Computed values

Compound  System  Functional  Remark  Result
regular Si-Si bond with added H and OH near the interface of nitrided SiO2 on Si(001)  1.2 angstroms inside the silicon from interface 1  HSE  one site in one model; a lower structure may be missing; not checked against measurements  passivation reaction energy (negative if exothermic) exchanging atoms with H2 molecules and O2 molecules (Fermi level at mid-gap of Si) -3.12 eV; passivation reaction energy (negative if exothermic) from H2O (Fermi level at mid-gap of Si) -0.5 eV
O vacancy with added H and OH near the interface of HfO2/SiO2 on Si0.75Ge0.25(001) strained to Si  within the amorphous SiO₂ network, 0.1 Å beyond interface 1, where the upper (001) surface of Si₀.₇₅Ge₀.₂₅ joins it  r²SCAN  one site in one model; a lower structure may be missing; not checked against measurements  passivation reaction energy (negative if exothermic) exchanging atoms with H2 molecules and O2 molecules (Fermi level at mid-gap of Si0.75Ge0.25) -3.42 eV; passivation reaction energy (negative if exothermic) from H2O (Fermi level at mid-gap of Si0.75Ge0.25) -0.94 eV